Formula & Symmetry & Case & Functional & Remark & Result & experiment \\
\hline
LaIrGe3 & I4mm & As incorporated on the Ge sublattice (As_Ge) (5-fold site), 1-in-15 replacement & r²SCAN+SOC & - & density of states within about 0.4 eV of the Fermi level 0.291 states/eV per atom & - \\
MnB & - & slab cut parallel to the (001) plane, ~8 Å thick, outermost Mn replaced by Co & GGA-PBE & - & mean distance to the nearest neighbour 1.918 Å; height between the outermost atoms 6.883 Å; distance from a replaced site to the nearest atom of the rest of the film 2.027 Å & - \\
Si2CGe (11-20) & P3m1 & 3.4 Å thick & r2SCAN meta-GGA & - & computed smallest direct gap 0.767 eV & - \\
Ta2W2CN3 & Fmm2 & - & MACE-MPA-0 (machine-learned potential) & - & bulk modulus 343 GPa & - \\
Cr3CoS4Br4 & - & sheet & HSE03 & - & ionization energy 6.77 eV & - \\
WMoS4 & Pmmn & two-dimensional crystal, 2 monolayers & SevenNet-l3i5+D3(BJ) (machine-learned potential) & - & cleavage energy 0.56 J/m2 & - \\
rock salt SrS (001) & Fm-3m & 8.9 Å thick & r2SCAN meta-GGA & - & electron affinity 1.80 eV & - \\
ScNbC2 & R-3m & - & r2SCAN meta-GGA & - & formation energy -0.81 eV/atom & - \\
ScZnInO4 & R3m & Al incorporated on the Zn sublattice (Al_Zn), 1-in-4 replacement & r2SCAN meta-GGA & - & computed widest gap near the Fermi level 2.487 eV; computed gap between filled and empty levels 0.000 eV & - \\
Y2O3 (010) & Pccn & 18.2 Å thick & rSCAN & - & computed smallest direct gap 2.403 eV & bulk Y2O3 (Ia-3): band gap 5.8 eV \\
MgZnAl4O8 & F-43m & neutral H in an interstitial position (H_i), 28-atom supercell, referenced to the pure elements & WC & doubtful: it includes the strain energy of another functional's geometry & formation energy 2.77 eV & - \\
HfTiO4 & Pc & - & GGA-PBEsol & - & shortest distance between two atoms 1.876 Å & - \\
Mo2SSeTe2 & P3m1 & neutral Te monovacancy (V_Te) (site 2 of 2), 24-atom host supercell & DFT-LDA & doubtful & net spin moment of the cell 0.128 μB; largest spin moment on one atom 0.037 μB & - \\
GeHf2O6 & C222 & - & AM05 & - & computed widest gap near the Fermi level 4.466 eV; computed gap between filled and empty levels 4.466 eV & - \\
CoCu2Ti & P4mm & - & GGA-PBE & - & mean Fermi velocity 2.798 10⁵ m/s & - \\
Mg2CdZnO4 & P3m1 & (11-20) surface, 8.2 Å film & GGA-PBE & - & electron affinity 3.92 eV & - \\